First-principles data

tetragonal WO3 (space group P4/ncc), (100) surface, 10.5 Å film by DFT (LDA) → ionization potential 8.68 eV
wurtzite indium monoantimonide (space group P6$_3$mc, no. 186), (11$\bar{2}$0) facet, 9.2 Å film by DFT (r2SCAN) → ionization potential 4.99 eV [lab value: InSb (F-43m): ionisation energy = 4.77 eV (photothreshold)]